DFT results

Q: What does r²SCAN give for the Hf-Tc-Zn compound Hf3Tc4Zn (space group No. 229)?
A: The shear modulus is 82 GPa and the Young's modulus is 216 GPa.

Q: What does r²SCAN give for Zr2(CN2)N2 (space group No. 194)?
A: The bulk modulus is 170 GPa.

Q: What does r2SCAN+rVV10 give for Co2FeRuS5 (cobalt iron ruthenium sulfide) (space group No. 29)?
A: The net moment is 0.00 μB/atom.

Task: estimate the r²SCAN result for BaY2TiO6 (barium yttrium titanium oxide) (space group No. 63).
Answer: energy of formation -3.55 eV/atom

Task: estimate the r2SCAN+rVV10 result for RuSi2As4 (space group No. 61) (non-spin-polarized).
Answer: calculated least direct gap 0.75 eV

Q: What does r²SCAN give for Y2Zn2O5 (yttrium zinc oxide) (space group No. 43)?
A: The calculated band gap is 2.79 eV.

Q: What does r2SCAN+rVV10 give for Zr2WO7 (zirconium tungsten oxide) (space group No. 1)?
A: The volume is 12.2 Å³/atom.

Task: estimate the r²SCAN result for Al3BC3 (space group No. 62).
Answer: shear modulus 67 GPa and Young's modulus 176 GPa
In experiments on Al3BC3 (phase not stated), the shear modulus is 64 GPa (ceramic) and the Young's modulus is 163 GPa (ceramic).

Q: What does HSE06 give for MgSn18S41 (magnesium tin sulfide) (space group No. 1)?
A: The calculated band gap is 1.97 eV.

Q: What does r2SCAN+U give for a (100) slab of TaMoO4 (tantalum molybdenum oxide) (space group No. 113)?
A: The surface energy is 1.43 J/m2.

Q: What does r²SCAN give for CuIn2Si2N5 (space group C2)?
A: The density is 5.48 g/cm³, the energy above competing phases is 103 meV/atom and the cohesive energy is 4.73 eV/atom.

Q: What does r²SCAN give for ZrNH (space group No. 62)?
A: The net moment is 0.00 μB/atom.